With PET-OMat-S (machine-learned potential), we obtain for FePdAs (P4/nmm) (remark: without LO-TO splitting) a top zone-centre optical mode of 313 1/cm. With GW (G0W0@r2SCAN), we obtain for Y<sub>4</sub>Bi<sub>2</sub>Se<sub>9</sub> (P-1, no. 2) a calculated electronic band gap of 2.52 eV.